With PBE+D3, we obtain for ordered Al0.75In0.25As (P-43m, #215) (fixed InGa3As4 cell) (remark: without LO-TO splitting) a highest phonon wavenumber at q = 0 (without LO–TO splitting) of 355 1/cm.
Calculations on BiSb (R3m, #160) with PBEsol (remark: without LO-TO splitting) yield a highest phonon wavenumber at q = 0 (without LO–TO splitting) of 124 1/cm.